First-principles data

Compound  Symmetry  System  Method  Maximum spin magnetic moment on a single atom [μB]
cubic Rb<sub>2</sub>CaNiF<sub>6</sub>  No. 225  -  r2SCAN+rVV10  1.766
trigonal ordered WSSe<sub>0.5</sub>Te<sub>0.5</sub>  No. 156  I incorporated on the Te sublattice (site 2 of 2), substituted fraction x = 1/6  M05-2X  0.462
orthorhombic Ca<sub>3</sub>FeN<sub>3</sub> (001)  No. 63  12.4 Å thick  HSE06  2.544
Sr3SiO5  P4/ncc  Rb substituting for Sr (6-fold site), 1 in 12  PBEsol  0.294